We ran PBEsol on In2GaAs3 [Imm2] and found that its formation energy from the elements is -0.22 eV per atom.

We ran rVV10 on Co2NiGe3 [C2/m] (remark: doubtful: it includes the strain energy of another functional's geometry) and found that its formation energy from the elements is 0.05 eV per atom.

We ran r²SCAN-L on TaTiN [P31m] and found that its formation energy from the elements is -1.22 eV per atom.

We ran SevenNet-0 (machine-learned potential) on Rb2CaBrClI2 [Immm] and found that its formation energy from the elements is -1.93 eV per atom.